According to one-shot HSE06 on r2SCAN+rVV10 orbitals and geometries, an isolated slab with 6 metal-atom layers built from bulk ferroelectric Pca21 Hf0.5Zr0.5O2 in the (001) orientation (polar axis ∥ c, alternating Hf/Zr planes, 2 HCl added per face per 26 Å², +/− faces from as-cut P) (remark: not checked against measurements; the film left that phase as it relaxed, and what it became depends on the search; sensitive to the arrangement of H; the k-mesh can miss a band edge) has an ionisation energy (polarization's positive face) of 8.63 eV, an ionisation energy (polarization's negative face) of 8.63 eV, an electron affinity (polarization's positive face) of 3.59 eV, an electron affinity (polarization's negative face) of 3.59 eV and a theoretical band gap (counting any surface states) of 5.04 eV.

At the r2SCAN+rVV10 level, a free-standing HfO2 slab (parent phase: tetragonal P42/nmc, orientation: (112), cation layers: 10) (indices based on a 3.6 × 3.6 × 5.2 Å unit cell, bare surfaces) (remark: not checked against measurements; the film left that phase as it relaxed, and what it became depends on the search; the k-mesh can miss a band edge) shows an ionisation energy (mean of both faces) of 5.85 eV, an electron affinity (mean of both faces) of 1.59 eV and a theoretical band gap (counting any surface states) of 4.26 eV.

According to r2SCAN+rVV10, an isolated slab with 6 metal-atom layers built from bulk ferroelectric Pca21 ZrO2 in the (001) orientation (polar axis c, 1×2 cell, with 2 × (OH⁻ added on the positive face and H⁺ added on the negative face), doped with 2 N for O and 1 O vacancy per 53 Å² cell, dopants in the outermost cation layer at the polarization's positive face) (remark: not checked against measurements; includes a lasting rearrangement of the host; sensitive to the arrangement of H; the k-mesh can miss a band edge) has an ionisation energy (polarization's positive face) of 6.89 eV, an ionisation energy (polarization's negative face) of 5.37 eV, an electron affinity (polarization's positive face) of 3.28 eV, an electron affinity (polarization's negative face) of 1.76 eV and a theoretical band gap (counting any surface states) of 3.61 eV.